Calculated properties

[GGA-PBE] CdInScO4 (R3m): calculated bandgap energy = 1.3 eV
[HSE] Zr3GeO8 (P2/m): calculated bandgap energy = 3.9 eV
[RPBE] FeCo2Ni (P4/mmm), uniaxially strained by +2% along [100], zero transverse strain: calculated bandgap energy = 0.0 eV
[DFT-LDA] W6Cr7 (R-3m): calculated bandgap energy = 0.0 eV
[PBE+rVV10L] MoSTe (R3m): calculated bandgap energy = 0.5 eV
[vdW-DF] IrCo5 (Amm2), at p = 1.5 GPa: calculated bandgap energy = 0.0 eV
[GGA-PBEsol] InGaPAs (Pmm2): calculated bandgap energy = 0.3 eV
[r²SCAN] InAlO3 (R3c), ε_biax = +1% in the (10-10) plane, all other strains zero: calculated bandgap energy = 2.8 eV
[HSE] ordered Si0.5Ge0.5C (P-6m2), (10-10)-plane biaxial strain: -0.75%: calculated bandgap energy = 2.0 eV
[WC] TiTaNbC3 (P-3m1), 33% unlike-species pairs, P-3m1 ordering: calculated bandgap energy = 0.0 eV
[HSE06@PBE] Sn3Ge3Si6N16 (P1), (010)-plane biaxial strain: -0.75%: calculated bandgap energy = 4.1 eV
[DFT-LDA] LiMn4O8 (R-3m): calculated bandgap energy = 0.0 eV